First-principles data

crystal & symmetry & theory & arithmetic mean of the Voigt and Reuss shear moduli [GPa] & Young's modulus (Voigt–Reuss–Hill average) [GPa] & C$_{11}$ [GPa] & C$_{12}$ [GPa] & C$_{13}$ [GPa] & C$_{33}$ [GPa] \\
\hline
NaBiTi$_2$O$_6$ & P4/mmm & MACE-MPA-0 (machine-learned potential) & 84.38 & 217.4 & 286.9 & 95.43 & 117.0 & 313.9 \\
Cs$_4$TiSnI$_{12}$ & R$\bar{3}$m & MACE-MPA-0 (machine-learned potential) & 3.24 & 8.49 & 12.61 & 5.15 & 4.33 & 13.94 \\